Computed values

| compound | symmetry | functional | remark | calculated lowest direct bandgap [eV] |
|---|---|---|---|---|
| Pb3Ge2S3Se2 | R3m | OFR2 | doubtful: the cells may differ in a second way, such as a distortion that only some of them made, so their differences needn't come from the stated change | 0.352 |